Simulation summary

La on B's site in BN (F-43m) (charge +2) was studied in r2SCAN, where its on-site force constant of La (softest direction) equals 31.4 eV/Å², its on-site force constant of La (intermediate direction) equals 31.4 eV/Å² and its on-site force constant of La (stiffest direction) equals 64.3 eV/Å².